Simulation summary

Task: estimate the RPBE result for Ge substituting for As in GaAs (I-4m2) (under +1% of biaxial strain in the (001) plane, 12.5% Ge).
Answer: calculated E$_{gap}$ (HOMO-LUMO) 0.000 eV

Q: What does r2SCAN+rVV10 give for In$_{4}$Ga$_{4}$As$_{7}$Sb (Amm2)?
A: The calculated E$_{gap}$ (HOMO-LUMO) is 0.137 eV.

Q: What does DFT-PBE give for a neutral Nb vacancy in FeNbO$_{4}$ (Cmmm) (36-atom cell)?
A: The calculated E$_{gap}$ (HOMO-LUMO) is 0.000 eV.

Task: estimate the B3LYP result for N on the O site (next to 1 Cd and 3 Zn) in ordered Cd$_{0.5}$Zn$_{0.5}$O (P3m1) (25% N).
Answer: calculated E$_{gap}$ (HOMO-LUMO) 0.000 eV

Q: What does DFT-PBE give for a neutral As vacancy (site 4 of 4) in In$_{2}$Ga$_{3}$PAs$_{4}$ (Cm) (30-atom cell)?
A: The calculated E$_{gap}$ (HOMO-LUMO) is 0.000 eV.

Task: estimate the RPBE result for Sn substituting for Sb in InAlSb2 (P-4m2) (under -2.25% of biaxial strain in the (001) plane, 12.5% Sn).
Answer: calculated E$_{gap}$ (HOMO-LUMO) 0.000 eV

Task: estimate the DFT-PBEsol result for a neutral P vacancy (next to 1 Al and 3 In) in In$_{2}$Ga$_{2}$AlP$_{5}$ (Cm) (30-atom cell).
Answer: calculated E$_{gap}$ (HOMO-LUMO) 0.000 eV

Task: estimate the PBE+D3(BJ) result for BiTe (P-3m1).
Answer: calculated E$_{gap}$ (HOMO-LUMO) 0.065 eV

Q: What does DFT-PBE give for In$_{2}$GaN$_{3}$ (P3m1)?
A: The calculated E$_{gap}$ (HOMO-LUMO) is 0.024 eV.

Q: What does DFT-PBE give for a neutral N vacancy (site 1 of 2) in Li$_{16}$Nb$_{2}$N$_{8}$O (R$\bar{3}$) (27-atom cell)?
A: The calculated E$_{gap}$ (HOMO-LUMO) is 0.000 eV.

Q: What does DFT-PBE give for Si substituting for Sb (next to 1 Ga and 3 In) in InGa3AlSb5 (Cm) (1 in 15)?
A: The calculated E$_{gap}$ (HOMO-LUMO) is 0.000 eV.

Q: What does DFT-PBE give for Mg on the Si site (site 6 of 8) in SnSi$_{2}$ (P3m1) (1 in 32)?
A: The calculated E$_{gap}$ (HOMO-LUMO) is 0.000 eV.

Task: estimate the PBE+D3(BJ) result for Sn on the In site in CuPt-ordered In$_{0.5}$Ga$_{0.5}$As (R3m) (under +0.8% of biaxial strain in the (0001) plane ({111} on the underlying cubic axes), 14.3% Sn).
Answer: calculated E$_{gap}$ (HOMO-LUMO) 0.000 eV

Q: What does DFT-PBEsol give for neutral antisite In on the Ga sublattice (site 1 of 2) in In$_{3}$Ga$_{2}$P$_{3}$Sb$_{2}$ (Cm) (30-atom cell)?
A: The calculated E$_{gap}$ (HOMO-LUMO) is 0.070 eV.

Q: What does RPBE give for Ga on the Zn site in RbZn$_{4}$As$_{3}$ (P4/mmm) (25% Ga)?
A: The calculated E$_{gap}$ (HOMO-LUMO) is 0.000 eV.

Q: What does GFN1-xTB (tight binding) give for neutral antisite S on the W sublattice (site 2 of 2) in ordered W$_{0.75}$Mo$_{0.25}$S$_{2}$ (P$\bar{6}$m2) (48-atom cell)?
A: The calculated E$_{gap}$ (HOMO-LUMO) is 0.258 eV.